Sn2Zr3C2 (R-3m) | r2SCAN meta-GGA | shear modulus of elasticity 84 GPa
Ir4Zr2Li3Te12 (P2/m) | r2SCAN+D4 | shear modulus of elasticity 30 GPa | elastic modulus (E) 75 GPa
CF-type monocalcium aluminate | r2SCAN meta-GGA | shear modulus of elasticity 137 GPa | elastic modulus (E) 337 GPa
La2SrO4 (P3m1) | r2SCAN+rVV10 | shear modulus of elasticity 37 GPa | elastic modulus (E) 99 GPa
Sn7Ti3ScSbO16 (P2/m) | r2SCAN meta-GGA | shear modulus of elasticity 22 GPa | elastic modulus (E) 59 GPa
ErCsO2 (P6_3/mmc) | r2SCAN meta-GGA | shear modulus of elasticity 47 GPa | elastic modulus (E) 121 GPa
Fe2Nb (Fd-3m) | r2SCAN meta-GGA | shear modulus of elasticity 90 GPa | elastic modulus (E) 231 GPa
HfZrO4 (P21/c) | r2SCAN+rVV10 | shear modulus of elasticity 103 GPa | elastic modulus (E) 268 GPa